First-principles data

Within MACE-MPA-0 (machine-learned potential), Fe₂Pd₈Al (space group C2/m) is found to have a mean atomic volume of 14.8 A^3/atom. Sr₂Ba₃CaN₂Sb₂ (space group Fmmm) was studied in LDA, where its mean atomic volume equals 28.0 A^3/atom. Within PET-OMAD-S (machine-learned potential), InTeS₂ (space group R3̄m) is found to have a mean atomic volume of 24.8 A^3/atom. Within MACE-MPA-0 (machine-learned potential), TiAlCu₃ (space group R3m) is found to have a mean atomic volume of 13.6 A^3/atom. Within PET-OMAD-S (machine-learned potential), CuSnSb2 (space group I-42d) is found to have a mean atomic volume of 29.0 A^3/atom. MoWPt₆Cu₄ (space group I4/mmm) was studied in SevenNet-0 (machine-learned potential), where its mean atomic volume equals 14.5 A^3/atom. Y₄RuPt₃ (space group P4/mmm) was studied in r²SCAN, where its mean atomic volume equals 20.7 A^3/atom. Within PET-MAD-S 1.6 (machine-learned potential), B1 calcium selenide is found to have a mean atomic volume of 26.2 A^3/atom.